* Ag2CuInSe4 (100) (space group I-42m, #121), slab thickness = 7.1 Å: optB88-vdW (remark: doubtful: it includes the strain energy of another functional's geometry) surface energy 0.32 J/m²
* CoSn (10-10) (space group P6_3/mmc, #194), slab thickness = 13.3 Å: DFT (LDA) (remark: doubtful: it includes the strain energy of another functional's geometry) surface energy 1.52 J/m²